compound, space group, case, functional, remark, result
trigonal Hf3ZrSb2As2, "P-3m1, #164", "P-3m1 configuration, 20% heteroatomic pairs", DFT-HSE06, -, electronic density of states near the Fermi level (within about 0.4 eV) 0.222 states/eV per atom
In3Al2P5, C2/m, -, GAM, doubtful: it includes the strain energy of another functional's geometry, formation enthalpy 0.44 eV per atom
tetragonal AmNTe, "P4/nmm, #129", -, HSEsol, -, calculated band gap 0.00 eV
rutile WO2, -, at a pressure of 3 GPa, DFT-HSE06, -, electronic density of states near the Fermi level (within about 0.2 eV) 0.147 states/eV per atom
Pd3Si4, R-3m, -, DFT-r2SCAN, -, V/N 15.8 Å3/atom
TmCuGe, P63mc, "+2.4% uniaxial strain along [11-20], other dimensions held", DFT-PBEsol, -, net spin moment 0.52 μ_B/atom
orthorhombic HgBe2Te3, "Imm2, #44", -, DFT-PBEsol, -, εs 12.7
cubic SiSe, "Fm-3m, #225", -, DFT (LDA), -, formation enthalpy -0.01 eV per atom